First-principles data

We ran PBEsol on K3YI6 [R-3, no. 148] and found that its single-crystal elastic constant C33 is 12.96 GPa, its single-crystal elastic constant C44 is 4.55 GPa, its highest zone-center phonon frequency of the computed cell is 158.8 1/cm, its Poisson's ratio (Hill) is 0.349, its polycrystalline longitudinal sound velocity is 2.120 km/s and its transverse elastic wave velocity in the polycrystal is 1.020 km/s.
We ran r2SCAN on LiInAs [P-3m1, no. 164] (remark: doubtful: the gap is so narrow that the bands may be inverted) and found that its effective mass of electrons is 0.06 mₑ.
We ran SevenNet-0 (machine-learned potential) on Ag2ZnBr4 [I-4, no. 82] and found that its bulk modulus is 12 GPa.
We ran AM05 on Ti3Pt2PdCu2Al [Amm2, no. 38] (remark: doubtful: it includes the strain energy of another functional's geometry) and found that its formation energy per atom is -0.63 eV/atom.
We ran PBEsol on NaNbO2 [P63/mmc] and found that its Hill shear modulus is 93.30 GPa, its VRH-averaged elastic modulus E is 232.6 GPa, its single-crystal elastic constant C11 is 374.0 GPa, its single-crystal elastic constant C12 is 109.2 GPa and its single-crystal elastic constant C13 is 33.84 GPa.
We ran PBEsol on aluminium monoxycarbide [I-42d, no. 122] and found that its lowest zone-center optical phonon frequency (negative if imaginary) is 264.6 1/cm, its mean high-frequency relative permittivity is 5.718, its zero-frequency electronic refractive index (directional average) is 2.391 and its extraordinary minus ordinary refractive index is -0.041. Experimentally, Al2CO (hexagonal, P63mc) has a refractive index of 2.11 (at 589 nm, in the basal plane).
When Ca2PdIn [P4/mmm, no. 123] is calculated with PBEsol (remark: doubtful), the mean carrier speed at the Fermi energy is 6.829 10⁵ m/s.
When SrBaAsCl [R3m, no. 160] is calculated with DD-r2SCANH, the computed direct gap Eg,dir is 2.434 eV.